Simulation summary

At the DFT-PBEsol level, N-site B (B_N) in wurtzite aluminium nitride (P6_3mc, No. 186) (net charge -2 e) shows a radial distance R of the 3 nearest Al atoms from B of 1.92 angstrom, a radial force constant kr between B and each of its 3 nearest Al neighbours of 14.9 eV/Å², a d(B–Al) for the 4th nearest Al atom of 1.98 angstrom and a spring constant along the line from boron to the 4th closest aluminum atom of 11.0 eV/Å².

According to optB88-vdW//rev-vdW-DF2, the reaction CoCp(CO)2* → Co(cyclo[CCHCHCHCH])(CO)2* + H* on Si-terminated CoSi2(111) precovered with 1.3 Co(Cp) per nm² (1.49 nm² of surface per periodic cell) (remark: the same calculation in rev-vdW-DF2 missed its lab check on clean surfaces' barriers; an adsorbed state may be short-lived) has a forward barrier Ea,fwd, referenced to the adsorbed reactant of 0.92 eV.